DFT results

PBEsol ΔSCF on r2SCAN+rVV10 geometries run on (101)-oriented α-cristobalite SiO2 with 4.9 × 10¹⁴ surface Si-CH3 groups/cm², surface O atom (bonded to 2 Si, and to Al of the adsorbate; 1.5 Å below the adsorbate-free surface's top heavy atom) beside intact adsorbed AlCl3, adsorbed at a surface density of 0.61 × 10¹⁴ per cm² (remark: its lab check passed, but had no case like this) finished: core-level O 1s binding energy (from the vacuum level of the adsorbate-free surface, calibrated to one measured line) = 538.23 eV, core-level O 1s binding-energy shift (relative to the substrate's own line) = 1.43 eV